amorphous In-Ga oxide (In:Ga = 1:5), H atom (of a hydroxyl; nearest O at 0.997 and 1.76 Å; its O has Ga at 1.93 Å (which has 4 O), Ga at 2.03 Å (5 O), In at 2.46 Å (6 O)) at interstitial H (charge +1; as a hydroxyl; nearest metals Ga at 2.5 Å, In at 2.6 Å, Ga at 2.6 Å, Ga at 2.7 Å and In at 2.8 Å) by HSE06 on r2SCAN geometries (remark: such values missed their lab check, which had only other elements; a learned potential made the glass) → quadrupole coupling C_Q of ²H 0.201 MHz, field-gradient asymmetry η 0.11